Simulation summary

| Crystal | Space group | Case | Method | Remark | Result |
|---|---|---|---|---|---|
| InGaZnO4 | P2/m | phosphorus substituting for oxygen, cation-ordered structure, O site coordinated by 3 In + 1 Zn (mean distance 2.12 Å), total magnetic moment 1 μB for q = +6 and 0 μB for q = +5 | r²SCAN | it has rearranged away from the named sites; one charge is never the lowest (negative U); an unsure charge correction; one charge would lose its carrier to a band; this method missed its lab check | ε(+6/+5) − Ev -0.56 eV; Ec − ε(+6/+5) 2.35 eV |
| cubic SrTiO3 | Pm-3m | tungsten interstitial | DD-RSH-CAM | a lower state may be missing; spin-orbit coupling matters here, and is left out; less sure for a partly filled d or f shell; a charge may not be stable; this method missed its lab check | ε(+5/+4) − Ev 3.28 eV; Ec − ε(+5/+4) 0.99 eV; ε(+4/+3) − Ev 3.44 eV; Ec − ε(+4/+3) 0.82 eV |
| ferroelectric orthorhombic HfO2 | - | nitrogen substituting for oxygen next to the hydrogen interstitial, most stable geometry for each charge state | DD-r2SCAN | its two charges lie on unlike sites or axes; not checked against measurements | ε(0/-2) − Ev 5.05 eV; pressure coefficient of the (0/-2) charge transition level with respect to the valence band edge 13 meV/GPa; pressure coefficient of the (0/-2) transition level relative to the conduction band, as depth below the CBM -1 meV/GPa |
| B on N's site beside a vacancy of N in free-standing monolayer h-BN | - | - | r2SCAN+rVV10 + SOC | such values missed their lab check | ε(+1/0) − Ev 0.61 eV; ε(+1/0) vs. vacuum -5.43 eV; ε(0/-1) − Ev 3.49 eV; ε(0/-1) vs. vacuum -2.55 eV |
| beta-Ga2O3 | - | carbon substituting for oxygen, 4i site, CN = 3 (Ga), mean d = 1.87 Å | DD-RSH-CAM | the host's gap may be too wide | ε(+4/+2) − Ev 3.13 eV; Ec − ε(+4/+2) 2.62 eV; ε(+2/0) − Ev 3.19 eV; Ec − ε(+2/0) 2.56 eV; ε(0/-1) − Ev 4.77 eV; Ec − ε(0/-1) 0.98 eV |
| cubic diamond (C) | - | antimony at a substitutional site, net magnetization 0 μB (q = +1), 1 μB (q = 0) | r²SCAN | one charge would lose its carrier to a band; depends on the cell's size; this method missed its lab check | ε(+1/0) − Ev 4.36 eV; Ec − ε(+1/0) 0.00 eV |
| rutile TiO2 | - | arsenic substituting for titanium | HSE06 | the host's gap is unsure; this method missed its lab check | ε(+1/-1) − Ev 2.87 eV; Ec − ε(+1/-1) 0.54 eV |
| sinoite (Si2ON2) | - | copper interstitial | DD-RSH-CAM | a lower state may be missing; the carriers may be the host's own; less sure for a partly filled d or f shell; the host's gap may be too wide; this method missed its lab check | ε(+1/-1) − Ev 6.16 eV; Ec − ε(+1/-1) 1.95 eV |
| HfZrO4 | Cmmm | tantalum substituting for zirconium | r2SCAN with HSE06 band edges | spin-orbit coupling matters here, and is left out; less sure for a partly filled d or f shell; the host's gap may be too narrow; this method missed its lab check | ε(+1/0) − Ev 4.44 eV; Ec − ε(+1/0) 0.85 eV |
| monoclinic ZrO2 | - | platinum substituting for zirconium, most stable geometry for each charge state | HSE06 | not checked against measurements | ε(0/-2) − Ev 2.93 eV; pressure coefficient of the (0/-2) charge transition level with respect to the valence band edge 18 meV/GPa; pressure coefficient of the (0/-2) transition level relative to the conduction band, as depth below the CBM -22 meV/GPa |
| α-AlF3 | R-3c | ruthenium interstitial | DD-RSH-CAM | a lower state may be missing; less sure for a partly filled d or f shell; the carriers may be the host's own; a charge may not be stable; the host's gap may be too wide; the guest may have taken a host atom's site; this method missed its lab check | ε(+4/+3) − Ev 3.17 eV; Ec − ε(+4/+3) 12.35 eV |
| single interstitial Zn atom in a-LaAlO3 | - | average of the lowest-energy sites of the cells | DD-PBE0 on r2SCAN geometries | not checked against measurements; a learned potential made the glass | ε(+2/0) − Ev 4.39 eV |
| 4H-SiC | P63mc | interstitial Ti, in its lowest form at each charge | r²SCAN | not checked against measurements | ε(+2/+1) − Ev 1.44 eV; pressure coefficient of the (+2/+1) charge transition level with respect to the valence band edge -1 meV/GPa; pressure coefficient of the (+2/+1) transition level relative to the conduction band, as depth below the CBM 3 meV/GPa |
| In_Se point defect in suspended monolayer 2H-WSe2 | - | - | rev-vdW-DF2 | such values missed their lab check | ε(+1/0) − Ev 0.43 eV; Ec − ε(+1/0) 1.16 eV; ε(+1/0) vs. vacuum -4.88 eV; ε(0/-1) − Ev 1.42 eV; Ec − ε(0/-1) 0.18 eV; ε(0/-1) vs. vacuum -3.89 eV |
| alpha-Si3N4 | - | oxygen interstitial | DD-RSH-CAM | a lower state may be missing; this method missed its lab check | ε(+1/0) − Ev 1.72 eV; Ec − ε(+1/0) 5.53 eV; ε(0/-2) − Ev 3.27 eV; Ec − ε(0/-2) 3.98 eV |
| an adatom of Cl on free-standing monolayer GaSe | - | - | HSE06 | such values missed their lab check | ε(+1/0) − Ev 1.35 eV; Ec − ε(+1/0) 1.50 eV; ε(+1/0) vs. vacuum -4.96 eV; ε(0/-1) − Ev 1.62 eV; Ec − ε(0/-1) 1.22 eV; ε(0/-1) vs. vacuum -4.69 eV |